DFT results

According to DFT-PBEsol, P substituting for Si (site 7 of 8) in Si8Ge5Sn3 (Cm) (1 in 16) (remark: doubtful: it relaxed to a cell whose proportions differ from the given one's by over 8%) has a mean density of states in a window of roughly ±0.4 eV centred on EF of 0.203 states/eV per atom.
At the DFT-PBEsol level, V_As^{0} in MoPAs (C2/m) (36-atom cell, chemical potentials of the pure elements) shows an E_f of 2.21 eV.
At the DFT-PBEsol level, MgCdZn3Te5 (R3m) shows an electron effective mass of 0.09 m_0.
At the DFT-r2SCAN level, a sheet of PtNb2S6 shows a lattice parameter a of 3.289 Å, a unit-cell edge length b of 18.18 Å and a separation of the outermost nuclei along the surface normal of 3.638 Å.
At the DFT-r2SCAN level, Ta6Nb (R-3) shows a mean density of states in a window of roughly ±0.4 eV centred on EF of 1.294 states/eV per atom.
According to HSEsol, a fergusonite gadolinium niobate(110) slab (9.6 Å thick layer) (remark: doubtful: it includes the strain energy of another functional's geometry) has a surface energy γ of 1.19 J m⁻².
According to PET-OMat-S (machine-learned potential), W_Zr (next to 6 N) in HfZr3CN3 (P4mm) (sublattice concentration 1/12) has a ΔE_sub of 3.92 eV.
According to r2SCAN+rVV10, BaIrNiAs2 (I-4m2) has a mean density of states in a window of roughly ±0.2 eV centred on EF of 0.869 states/eV per atom.
At the DFT-PBEsol level, B_C (next to 3 Hf and 3 Zr) in Hf3ZrC2N2 (R3m) (sublattice concentration 1/8) shows a ΔE_sub of 0.97 eV.
At the DFT-PBEsol level, a Hf3Mn2Pd(110) slab (P4/mmm) (9.0 Å thick layer) shows an E_vac − EF of 4.26 eV.
According to r2SCAN+rVV10, a Pb3CdSSe3(010) slab (Cm) (8.4 Å thick layer) has an electron affinity (EA) of 3.22 eV.
At the DFT-r2SCAN level, V2Pd3Au3 (Fmmm) shows a mean density of states in a window of roughly ±0.4 eV centred on EF of 0.607 states/eV per atom, a spin polarization near the Fermi level of 81.62 % and a largest local spin magnetic moment μ_spin of 2.417 μB.